monoclinic HfO2, W-on-Hf substitution complexed with a H interstitial, charge -1, spin 1, about C1 symmetry, nucleus: W with 1 H at 1.64 Å and 7 O at 2.01 to 2.67 Å, part of the defect and with the most spin; r2SCAN on HSE06 geometries; Voronoi spin population of the atom: 1.427 electrons